amorphous Ti0.92Nb0.08O2.04 by r2SCAN+rVV10 (remark: a learned potential made the glass; this method failed its lab check; its conductivities tend to be low) → κ_AF at 100 K 0.530 W/mK, κ_AF at 150 K 0.784 W/mK, κ_AF at 200 K 0.970 W/mK, κ_AF at 250 K 1.10 W/mK, κ_AF at 400 K 1.32 W/mK, κ_AF at 500 K 1.39 W/mK
amorphous SnO2–Sb2O5 (98 mol% SnO2, 2 mol% Sb2O5) by r2SCAN+rVV10 (remark: a learned potential made the glass) → optical relative permittivity ε_opt 4.40, ε(0) 16.7
amorphous Si64C36 at 2.368 g/cm³ by r2SCAN+rVV10 (remark: a learned potential made the glass) → k_min(300 K) in the Cahill-Pohl model 1.3 W/mK, Cahill–Pohl κ_min(T → ∞) 1.7 W/mK, v_L 8.47 km s⁻¹, v_T 5.32 km s⁻¹
amorphous As-Te (50 at.% Te, balance As) by HSE06 (remark: a learned potential made the glass) → calculated E_g (without band tails) 1.424 eV
amorphous Ti0.51Nb0.39Si0.1O2.19 by r2SCAN+rVV10 (remark: a learned potential made the glass; this method failed its lab check; its conductivities tend to be low) → κ_AF at 600 K 1.12 W/mK
amorphous Ge0.16Te0.34S0.5 by r2SCAN+rVV10 (remark: a learned potential made the glass) → harmonic specific heat at 500 K 0.340 J g⁻¹ K⁻¹, harmonic specific heat at 600 K 0.343 J g⁻¹ K⁻¹
amorphous Sn0.39In0.24Ga0.21Zn0.16O1.62 by r2SCAN+rVV10 (remark: a learned potential made the glass; this method failed its lab check; its conductivities tend to be low) → κ_AF at 100 K 0.440 W/mK, κ_AF at 150 K 0.583 W/mK, κ_AF at 200 K 0.682 W/mK, κ_AF at 250 K 0.750 W/mK, κ_AF at 400 K 0.858 W/mK, κ_AF at 500 K 0.890 W/mK
amorphous Si66Al26Ba8 oxynitride with 34% N by r2SCAN+rVV10 (remark: a learned potential made the glass; this method failed its lab check; its conductivities tend to be low) → κ_AF at 100 K 0.396 W/mK, κ_AF at 150 K 0.602 W/mK, κ_AF at 200 K 0.754 W/mK, κ_AF at 250 K 0.867 W/mK, κ_AF at 400 K 1.07 W/mK, κ_AF at 500 K 1.14 W/mK
amorphous Si0.88K0.12O1.82 by r2SCAN+rVV10 (remark: a learned potential made the glass; the cells have voids) → harmonic specific heat at 100 K 0.286 J g⁻¹ K⁻¹, harmonic specific heat at 150 K 0.429 J g⁻¹ K⁻¹, harmonic specific heat at 200 K 0.548 J g⁻¹ K⁻¹, harmonic specific heat at 250 K 0.648 J g⁻¹ K⁻¹, harmonic specific heat at 300 K 0.732 J g⁻¹ K⁻¹, harmonic specific heat at 400 K 0.861 J g⁻¹ K⁻¹
amorphous silicon-carbon-hydrogen (36 at.% Si, 52 at.% C and 12 at.% H, ρ = 2.365 g/cm³) by r2SCAN+rVV10 (remark: a learned potential made the glass) → k_min(300 K) in the Cahill-Pohl model 1.6 W/mK, Cahill–Pohl κ_min(T → ∞) 2.4 W/mK, v_L 9.61 km s⁻¹, v_T 6.02 km s⁻¹
amorphous Zr0.84Ti0.16O2 by r2SCAN+rVV10 (remark: a learned potential made the glass) → k_min(300 K) in the Cahill-Pohl model 1.1 W/mK, Cahill–Pohl κ_min(T → ∞) 1.3 W/mK, v_L 6.08 km s⁻¹, v_T 3.07 km s⁻¹
amorphous In0.18Ag0.14Te0.68 by r2SCAN+rVV10 (remark: a learned potential made the glass) → harmonic specific heat at 500 K 0.202 J g⁻¹ K⁻¹, harmonic specific heat at 600 K 0.203 J g⁻¹ K⁻¹